DFT results

| Compound | Space group | Theory | Remark | Alloy formation enthalpy from the P4/nmm parent compounds TlCuS and TlAgS [meV per atom] |
|---|---|---|---|---|
| Tl$_{2}$CuAgS$_{2}$ | P-4m2, no. 115 | SCAN+rVV10 | doubtful: it includes the strain energy of another functional's geometry | 47.30 |